Task: estimate the r2SCAN result for Na2SrPuO4 (P2/m).
Answer: effective mass of electrons at an angle of 3° to the crystallographic c axis 2.3 mₑ, electron effective mass along b 4.4 mₑ and electron effective mass at 3° from the normal to the bc plane 13 mₑ